Computed values

Compound & Space group & Case & Theory & Lattice constant a [Å] & Mean distance from the doped site to its 4 nearest neighbours [Å] & Change in volume per atom [%] \\
\hline
AlIn3P4 & P-43m & Ge substituting for Al, 1 in 4 & r²SCAN & 5.810 & 2.454 & 0.869 \\